Computed values

At the rev-vdW-DF2 level, an ordered monolayer of the carboxylic acid C19H38O2 (R-COOH → RCOO* + H*, R = octadecyl, H* on a surface anion) on adsorbate-free rutile-type GeO$_2$(110) (remark: this kind of calculation missed its lab check; sensitive to the slab's thickness) shows a surface coverage that minimizes the energy per molecule (out of 2.8, 3.74 and 4.2) of 3.74 molecules/nm².

According to BEEF-vdW on rev-vdW-DF2 geometries, an ordered monolayer of the alkyne C6H10 (R-C≡CH → RCC* + ½ H2, R = butyl) on clean Ir(111) single-crystal surface (remark: this kind of calculation missed its lab check) has a surface coverage that minimizes the energy per molecule (out of 3.93, 4.49 and 5.24) of 3.93 molecules/nm².

According to BEEF-vdW on rev-vdW-DF2 geometries, an ordered monolayer of the phosphonic acid C10H6F17O3P (R-PO(OH)2 → RPO3H* + H*, R = 1H,1H,2H,2H-perfluorodecyl, H* on a surface anion) on bare GaN(10-10) (remark: this kind of calculation missed its lab check; at one density or more, protons moved, so the layer isn't quite the equation's product) has a surface coverage that minimizes the energy per molecule (out of 2.03, 2.43 and 3.04) of 3.04 molecules/nm².

At the optB88-vdW on rev-vdW-DF2 geometries level, an ordered monolayer of the carboxylic acid C19H38O2 (R-COOH → RCOO* + ½ H2, R = octadecyl) on bare Re(0001) (remark: this kind of calculation missed its lab check) shows a surface coverage that minimizes the energy per molecule (out of 3.81, 4.36 and 5.08) of 4.36 molecules/nm².